Task: estimate the r²SCAN+rVV10 result for MnAsS4 in C2/m (absolute temperature 300 K) (remark: metallic, and in good metals electrons carry most of the heat; the lattice part leaves out scattering by electrons, so may be too high).
Answer: lattice thermal conductivity 15 W/(m K), isotopically pure lattice thermal conductivity 15 W/(m K), lattice thermal conductivity in 100 nm grains 9.0 W/(m K), lattice thermal diffusivity 8.0 mm²/s, isochoric heat capacity 1.92 MJ/(m³ K) and heat capacity weighted anharmonic linewidth percent of frequency 0.92

Task: estimate the HSE result for the Se 3d5/2 level in chalcopyrite CuBSe2.
Answer: binding energy from the valence band top 54.04 eV

Q: What does HSE06+SOC give for electrons in Bi2WO6 in Cmc21?
A: The highest power factor over relaxation time (300 K) is 6.7 ×10¹⁰ W/(m K² s), the highest power factor over relaxation time (600 K) is 13 ×10¹⁰ W/(m K² s) and the highest power factor over relaxation time (900 K) is 20 ×10¹⁰ W/(m K² s).

Q: What does HSE06+SOC give for free carriers (electrons) in Ba3Se2S in Immm?
A: The Seebeck coefficient at 300 K (doping 1e+18 per cm³) is -496 μV/K, the Seebeck coefficient at 300 K (doping 1e+19 per cm³) is -301 μV/K, the Seebeck coefficient at 300 K (doping 1e+20 per cm³) is -126 μV/K and the Seebeck coefficient at 300 K (doping 1e+21 per cm³) is -31 μV/K.

Q: What does r²SCAN+SOC give for NaCuTe in P4/nmm?
A: The undoped Seebeck coefficient (a, 600 K) is -464 μV/K, the undoped Seebeck coefficient (a, 900 K) is -324 μV/K, the undoped Seebeck coefficient (c, 600 K) is -835 μV/K and the undoped Seebeck coefficient (c, 900 K) is -612 μV/K.

Task: estimate the r²SCAN result for Y2MgIrO6 in P21/c.
Answer: rms displacement along one axis at 298 K (Y) 0.070 Å, rms displacement along one axis at 298 K (Mg) 0.069 Å, rms displacement along one axis at 298 K (Ir) 0.052 Å and rms displacement along one axis at 298 K (O) 0.079 Å

Q: What does r²SCAN give for RbBa2BiO5 in Immm?
A: The isochoric specific heat at 298 K is 0.303 J/(g K).

Q: What does r²SCAN give for Ti2GeSi3 in C2221 (remark: without LO-TO splitting)?
A: The highest zone-center phonon is 418 cm-1.

Q: What does HSE06+SOC give for electrons in Ba2SrCaTe4 in P2/m?
A: The Seebeck coefficient at 900 K (doping 1e+18 per cm³) is -627 μV/K, the Seebeck coefficient at 900 K (doping 1e+19 per cm³) is -430 μV/K, the Seebeck coefficient at 900 K (doping 1e+20 per cm³) is -238 μV/K and the Seebeck coefficient at 900 K (doping 1e+21 per cm³) is -85 μV/K.

Q: What does r²SCAN give for Hf5ZnSb3 in P63/mcm?
A: The percent change of axes for 1 percent of volume (a) is 0.34 and the percent change of axes for 1 percent of volume (c) is 0.31.

Task: estimate the r²SCAN and r²SCAN+rVV10 result for CsHf2Br9 in P2/c.
Answer: static dielectric constant 6

Q: What does r²SCAN+rVV10 give for β-AgI in P63mc?
A: The mean phonon frequency (Ag) is 68 cm-1 and the mean phonon frequency (I) is 85 cm-1.

Q: What does r²SCAN+SOC give for CdS in P63mc?
A: The undoped Seebeck coefficient with scattering by density of states (900 K) is -872 μV/K.

Q: What does HSE06+SOC give for free carriers (electrons) in ScMo2O7F in P2/c?
A: The Seebeck coefficient at 300 K (doping 1e+18 per cm³) is -601 μV/K, the Seebeck coefficient at 300 K (doping 1e+19 per cm³) is -403 μV/K, the Seebeck coefficient at 300 K (doping 1e+20 per cm³) is -206 μV/K and the Seebeck coefficient at 300 K (doping 1e+21 per cm³) is -38 μV/K.

Q: What does r²SCAN give for Ca5Ta4O15 in P-3c1?
A: The energy above hull is 3 meV/atom, the cohesive energy is 6.87 eV/atom, the density is 6.49 g/cm³ and the formation energy with spin-orbit coupling is -3.327 eV/atom.

Task: estimate the r²SCAN+SOC result for free carriers (electrons) in NaCuSe in P4/nmm (remark: The undoped crystal's own electrons and holes change the coefficient by 10 μV/K or more up to 10¹⁸ per cm³ at 900 K, and the second set's often at heavier doping and lower temperature too. Those values hang on the gap, and on giving electrons and holes the same relaxation time. r2SCAN usually makes a gap too narrow. HSE06 gives these bands a gap of 1.16 eV).
Answer: Seebeck coefficient at 900 K (doping 1e+18 per cm³) -242 μV/K, Seebeck coefficient at 900 K (doping 1e+19 per cm³) -195 μV/K and Seebeck coefficient at 900 K (doping 1e+20 per cm³) -74 μV/K

Q: What does r²SCAN give for SrGeO3 in C2/c (at 300 K)?
A: The lattice thermal conductivity is 2.0 W/(m K), the isotopically pure lattice thermal conductivity is 2.1 W/(m K), the lattice thermal conductivity in 100 nm grains is 1.8 W/(m K), the lattice thermal diffusivity is 0.96 mm²/s, the isochoric heat capacity is 2.13 MJ/(m³ K) and the heat capacity weighted anharmonic linewidth percent of frequency is 3.7.

Task: estimate the r²SCAN and r²SCAN+rVV10 result for Sr2MgP2 in Ibam.
Answer: highest polar longitudinal frequency 369 cm-1

Q: What does r²SCAN give for Pr2ThS5 in Pnma (at 300 K)?
A: The lattice thermal conductivity within one 100 nm grain (a) is 1.4 W/(m K), the lattice thermal conductivity within one 100 nm grain (b) is 1.9 W/(m K) and the lattice thermal conductivity within one 100 nm grain (c) is 1.7 W/(m K).

Task: estimate the r²SCAN result for MgZnGeO4 in P4122 (absolute temperature 600 K).
Answer: median free path (heat carriers) 58 nm, median speed (heat carriers) 4.2 km/s and median lifetime (heat carriers) 11 ps

Task: estimate the r²SCAN+rVV10 result for InSiTe3 in P-31m.
Answer: percent change of axes for 1 percent of volume (a) 0.15 and percent change of axes for 1 percent of volume (c) 0.71

Q: What does r²SCAN+rVV10 give for SnS2 in P63/mmc (remark: has imaginary modes)?
A: The most imaginary phonon frequency is -16 cm-1 and the highest phonon frequency is 365 cm-1.

Q: What does HSE06+SOC give for Sr3Al2Sn2 in Immm?
A: The undoped Seebeck coefficient (c, 300 K) is -12 μV/K, the undoped Seebeck coefficient (c, 600 K) is -27 μV/K and the undoped Seebeck coefficient (c, 900 K) is -44 μV/K.

Q: What does r²SCAN give for La4Ga2O9 in P21/c?
A: The vibrational free energy (50 K) is 55 meV/atom, the vibrational free energy (100 K) is 53 meV/atom, the vibrational free energy (200 K) is 41 meV/atom, the vibrational free energy (298 K) is 20 meV/atom, the vibrational free energy (600 K) is -81 meV/atom and the vibrational free energy (1000 K) is -272 meV/atom.

Task: estimate the HSE result for the La 3d5/2 level in B1 LaP (remark: The crystal has few states at the Fermi level, so the lifted electron may raise that level in the supercell, and the energy with it. In r2SCAN such crystals' lines lay up to 0.8 eV above those with the electron taken out).
Answer: binding energy from the Fermi level 826.73 eV

Q: What does HSE give for BaSn2F6 in C2/c?
A: The electronic permittivity is 2.78, the refractive index is 1.67, the birefringence is 0.066, the reflectance below the gap is 0.063 and the electronic polarisability is 14.7 Å³ per formula unit.

Task: estimate the HSE06+SOC result for holes in Ca2GeSiN4 in I-4.
Answer: highest power factor over relaxation time (300 K) 29 ×10¹⁰ W/(m K² s), highest power factor over relaxation time (600 K) 50 ×10¹⁰ W/(m K² s) and highest power factor over relaxation time (900 K) 53 ×10¹⁰ W/(m K² s)

Task: estimate the r²SCAN result for Na4UO5 in I4/m.
Answer: electronic permittivity 3.32, ionic permittivity 7.41, refractive index 1.82, birefringence 0.089, reflectance below the gap 0.085 and electronic polarisability 13.5 Å³ per formula unit

Task: estimate the r²SCAN+SOC result for electrons in CsYCdSe3 in Cmcm.
Answer: Seebeck coefficient at 300 K (doping 1e+18 per cm³) -498 μV/K, Seebeck coefficient at 300 K (doping 1e+19 per cm³) -303 μV/K, Seebeck coefficient at 300 K (doping 1e+20 per cm³) -131 μV/K and Seebeck coefficient at 300 K (doping 1e+21 per cm³) -54 μV/K

Task: estimate the r²SCAN result for CaNb2O3(PO4)2 in C2/c (absolute temperature 300 K).
Answer: frequency below which heat is carried (50%) 67 cm-1 and frequency below which heat is carried (90%) 275 cm-1

Task: estimate the r²SCAN result for BiGeSbO6 in P-31c.
Answer: mean longitudinal polar phonon 57 meV

Task: estimate the r²SCAN result for Ca2Nb2O7 in Cmc21.
Answer: largest Pockels coefficient 16.6 pm/V, largest n3r 151 pm/V and largest n3r over the permittivity along the field 4.97 pm/V